Computed values

rutile TiO2 (P4_2/mnm, #136), titanium-site germanium by DFT (r2SCAN) (remark: this charge state isn't settled) → nearest-neighbour distance d_NN of Ge (neighbour: O), charge +2 1.78 angstrom, Ge dopant offset from the lattice site at q = +2 0.27 angstrom